DFT results

r²SCAN+DMFT at 600 K with no U on the anions and a fixed double counting run on CoTi₂S₄ (cobalt titanium sulfide) (C2/m, monoclinic) finished: reflectance at a wavelength of 5000 nm from dynamical mean-field theory = 77 %